How well do first-principles methods describe arsenopyrite FeAsS?

Band gap. Experiment gives 0.78 eV. Calculations give 0.84 eV with r2SCAN+rVV10, 1.31 eV with HSE06, 0.80 eV with revPBE, 0.83 eV with r²SCAN, 0.80 eV with GGA-PBE, 1.28 eV with TPSSh, 0.80 eV with LDA, 0.98 eV with GW (G₀W₀@PBE), 0.83 eV with TASK, 0.79 eV with WC, 0.79 eV with GGA-PBEsol, 0.79 eV with PW91, 0.88 eV with GW (G₀W₀@r2SCAN) and 0.79 eV with AM05.